DFT results

At the PBEsol level, ordered Mo0.375W0.625 (C2) shows a lowest optical phonon at the zone centre (negative if imaginary) of 120.6 cm⁻¹, an electron-phonon coupling constant λ of 0.315 and an electrons' mean free path at 300 K of 15.60 nm.
At the r2SCAN level, Os2SrO6 (P-31m) (remark: doubtful: differences from other cells or methods may come from unequal k-meshes, smearings or other settings) shows a lowest optical phonon at the zone centre (negative if imaginary) of 100.9 cm⁻¹.
According to PET-OMat-S (machine-learned potential), NiTiCaAs2 (I-4m2) has a lowest optical phonon at the zone centre (negative if imaginary) of 91.49 cm⁻¹.
According to Stillinger-Weber (force field), ordered Cd0.4Hg0.4Zn0.2Se (Imm2) has a lowest optical phonon at the zone centre (negative if imaginary) of 40.57 cm⁻¹.
At the MEAM (force field) level, PtCu3 (Pm-3m) (+2.4% biaxial strain in the (001) plane) shows a lowest optical phonon at the zone centre (negative if imaginary) of 96.45 cm⁻¹.
At the r2SCAN level, TiScNO2 (I2_12_12_1) shows a lowest optical phonon at the zone centre (negative if imaginary) of -82.88 cm⁻¹, a mean electronic relative permittivity of 7.446 and a long-wavelength refractive index (mean over directions) of 2.729.
At the HSE06 level, Ta2NbAsB2 (Amm2) (on the lattice of Ta2NbAsP2) shows a lowest optical phonon at the zone centre (negative if imaginary) of -148.7 cm⁻¹.
According to PET-OMat-S (machine-learned potential), CoB2O4 (C2/c) (remark: not the ground state) has a lowest optical phonon at the zone centre (negative if imaginary) of 154.7 cm⁻¹.